crystal & case & method & remark & log10(k/s⁻¹) at 100 °C & log10(k/s⁻¹) at 200 °C & log10(k/s⁻¹) at 300 °C & log10(k/s⁻¹) at 400 °C \\
\hline
a-SiO₂ surface, OH coverage 4.1 nm⁻² & reaction O-H* + O-HfCl3* → (O)2HfCl2* + HCl (later ligand exchange; following O-H* + HfCl4 → O-HfCl3* + HCl; the grafted Hf is bonded to one O and one OH of the surface), cell cross-section 1.45 nm² parallel to the surface & transition-state theory on HSE06-D3(BJ)//r2SCAN+rVV10 & r2SCAN+rVV10 missed its lab check on barriers; a higher saddle may lie on the way; one patch of a glass that a learned potential made; the products lie above the transition state & 7.9 & 9.2 & 10.0 & 10.6 \\